Computed values

gaseous GeEt3Cl, name: chlorotriethylgermane | G0W0@ωB97X-D3(BJ)//ωB97X-D3(BJ) | binding energy of occupied level 7, counted from the highest, with levels of like energy grouped 13.9 eV | binding energy of occupied level 8, counted from the highest, with levels of like energy grouped 14.9 eV | binding energy of occupied level 9, counted from the highest, with levels of like energy grouped 15.5 eV | binding energy of occupied level 10, counted from the highest, with levels of like energy grouped 16.6 eV
gaseous MoO(NH2), name: amidooxomolybdenum | G0W0@ωB97X-D3(BJ)//ωB97X-D3(BJ) (remark: not checked against measurements) | binding energy of occupied level 7, counted from the highest, with levels of like energy grouped 12.2 eV | binding energy of occupied level 8, counted from the highest, with levels of like energy grouped 12.5 eV | binding energy of occupied level 9, counted from the highest, with levels of like energy grouped 12.6 eV | binding energy of occupied level 10, counted from the highest, with levels of like energy grouped 12.8 eV | binding energy of occupied level 11, counted from the highest, with levels of like energy grouped 12.8 eV | binding energy of occupied level 12, counted from the highest, with levels of like energy grouped 14.3 eV
gaseous NiHI, name: hydridoiodonickel | G0W0@ωB97X-D3(BJ)//ωB97X-D3(BJ) (remark: not checked against measurements) | binding energy of occupied level 7, counted from the highest, with levels of like energy grouped 12.0 eV | binding energy of occupied level 8, counted from the highest, with levels of like energy grouped 12.8 eV | binding energy of occupied level 9, counted from the highest, with levels of like energy grouped 13.2 eV | binding energy of occupied level 10, counted from the highest, with levels of like energy grouped 14.1 eV | binding energy of occupied level 11, counted from the highest, with levels of like energy grouped 14.4 eV | binding energy of occupied level 12, counted from the highest, with levels of like energy grouped 15.2 eV
gaseous Ti(OiPr)2, name: diisopropoxotitanium | G0W0@ωB97X-D3(BJ)//ωB97X-D3(BJ) (remark: not checked against measurements) | binding energy of occupied level 7, counted from the highest, with levels of like energy grouped 13.1 eV | binding energy of occupied level 8, counted from the highest, with levels of like energy grouped 13.6 eV | binding energy of occupied level 9, counted from the highest, with levels of like energy grouped 13.7 eV | binding energy of occupied level 10, counted from the highest, with levels of like energy grouped 14.6 eV | binding energy of occupied level 11, counted from the highest, with levels of like energy grouped 15.2 eV | binding energy of occupied level 12, counted from the highest, with levels of like energy grouped 15.4 eV
gaseous Mo(C2H4)(CO)2, name: dicarbonyl(ethylene)molybdenum | G0W0@ωB97X-D3(BJ)//ωB97X-D3(BJ) (remark: not checked against measurements) | binding energy of occupied level 7, counted from the highest, with levels of like energy grouped 14.1 eV | binding energy of occupied level 8, counted from the highest, with levels of like energy grouped 14.3 eV | binding energy of occupied level 9, counted from the highest, with levels of like energy grouped 14.6 eV | binding energy of occupied level 10, counted from the highest, with levels of like energy grouped 14.9 eV | binding energy of occupied level 11, counted from the highest, with levels of like energy grouped 15.9 eV | binding energy of occupied level 12, counted from the highest, with levels of like energy grouped 17.6 eV
gaseous SeH(vinyl), name: hydrido(vinyl)selenium | G0W0@ωB97X-D3(BJ)//ωB97X-D3(BJ) | binding energy of occupied level 7, counted from the highest, with levels of like energy grouped 19.1 eV
gaseous Ru(PMe3), name: (trimethylphosphine)ruthenium | G0W0@ωB97X-D3(BJ)//ωB97X-D3(BJ) (remark: not checked against measurements) | binding energy of occupied level 7, counted from the highest, with levels of like energy grouped 10.3 eV | binding energy of occupied level 8, counted from the highest, with levels of like energy grouped 11.7 eV | binding energy of occupied level 9, counted from the highest, with levels of like energy grouped 13.5 eV | binding energy of occupied level 10, counted from the highest, with levels of like energy grouped 13.9 eV | binding energy of occupied level 11, counted from the highest, with levels of like energy grouped 14.7 eV | binding energy of occupied level 12, counted from the highest, with levels of like energy grouped 15.1 eV
gaseous PHMe2, name: dimethylphosphine | G0W0@ωB97X-D3(BJ)//ωB97X-D3(BJ) (remark: not checked against measurements) | binding energy of occupied level 7, counted from the highest, with levels of like energy grouped 22.6 eV | binding energy of occupied level 8, counted from the highest, with levels of like energy grouped 23.8 eV
gaseous BiS, name: bismuth monosulfide | G0W0@ωB97X-D3(BJ)//ωB97X-D3(BJ) (remark: not checked against measurements) | binding energy of occupied level 7, counted from the highest, with levels of like energy grouped 16.8 eV | binding energy of occupied level 8, counted from the highest, with levels of like energy grouped 17.4 eV | binding energy of occupied level 9, counted from the highest, with levels of like energy grouped 21.5 eV
gaseous HOCO, name: hydroxyformyl radical | G0W0@ωB97X-D3(BJ)//ωB97X-D3(BJ) (remark: not checked against measurements) | binding energy of occupied level 7, counted from the highest, with levels of like energy grouped 18.1 eV | binding energy of occupied level 8, counted from the highest, with levels of like energy grouped 21.6 eV | binding energy of occupied level 9, counted from the highest, with levels of like energy grouped 22.1 eV | binding energy of occupied level 10, counted from the highest, with levels of like energy grouped 33.2 eV | binding energy of occupied level 11, counted from the highest, with levels of like energy grouped 35.4 eV
gaseous SnEt2Cl, name: chlorodiethyltin | G0W0@ωB97X-D3(BJ)//ωB97X-D3(BJ) (remark: not checked against measurements) | binding energy of occupied level 7, counted from the highest, with levels of like energy grouped 13.3 eV | binding energy of occupied level 8, counted from the highest, with levels of like energy grouped 13.7 eV | binding energy of occupied level 9, counted from the highest, with levels of like energy grouped 14.0 eV | binding energy of occupied level 10, counted from the highest, with levels of like energy grouped 14.8 eV | binding energy of occupied level 11, counted from the highest, with levels of like energy grouped 15.5 eV | binding energy of occupied level 12, counted from the highest, with levels of like energy grouped 15.5 eV
gaseous MoO2ClBr, name: bromochlorodioxomolybdenum | G0W0@ωB97X-D3(BJ)//ωB97X-D3(BJ) (remark: not checked against measurements) | binding energy of occupied level 7, counted from the highest, with levels of like energy grouped 14.4 eV | binding energy of occupied level 8, counted from the highest, with levels of like energy grouped 14.9 eV | binding energy of occupied level 9, counted from the highest, with levels of like energy grouped 15.0 eV | binding energy of occupied level 10, counted from the highest, with levels of like energy grouped 15.4 eV | binding energy of occupied level 11, counted from the highest, with levels of like energy grouped 15.7 eV | binding energy of occupied level 12, counted from the highest, with levels of like energy grouped 24.8 eV
gaseous BiF, name: bismuth monofluoride | G0W0@ωB97X-D3(BJ)//ωB97X-D3(BJ) (remark: not checked against measurements) | binding energy of occupied level 7, counted from the highest, with levels of like energy grouped 19.5 eV | binding energy of occupied level 8, counted from the highest, with levels of like energy grouped 34.4 eV
gaseous Si2H5(NiPr2), name: (diisopropylamino)disilane | G0W0@ωB97X-D3(BJ)//ωB97X-D3(BJ) | binding energy of occupied level 7, counted from the highest, with levels of like energy grouped 12.3 eV | binding energy of occupied level 8, counted from the highest, with levels of like energy grouped 12.6 eV | binding energy of occupied level 9, counted from the highest, with levels of like energy grouped 12.9 eV | binding energy of occupied level 10, counted from the highest, with levels of like energy grouped 13.3 eV | binding energy of occupied level 11, counted from the highest, with levels of like energy grouped 13.7 eV | binding energy of occupied level 12, counted from the highest, with levels of like energy grouped 14.3 eV